Simulation summary

1. monoclinic SSe3Zn4 (space group Cm), (001) in-plane biaxial strain of -0.5%: GGA-PBEsol static permittivity 10.0
2. hexagonal Ba3Ca (space group P-6m2): r²SCAN volume 59.4 Å³/atom